a-InGaZnO$_{4}$, Ga atom (bonded to 4 O; 2.21 Å from the defect) at an O vacancy holding one H (charge -1; as H on metal; the missing O was bonded to 3 In and 1 Ga; nearest metals Ga at 1.5 Å, Zn at 1.9 Å, Ga at 2.2 Å, Zn at 3.2 Å and Ga at 3.3 Å) by LAK on r²SCAN geometries (remark: such values missed their lab check; a learned potential made the glass; metals trap two of the electrons, and in HSE06 such forms are almost never as stable as charge +1) -> ⁷¹Ga quadrupolar coupling constant C_Q 24.5 MHz